Simulation summary

## Nb3VW2 (space group P4/mmm)
r2SCAN results
density of states within about 0.2 eV of the Fermi level: 1.026 states/eV per atom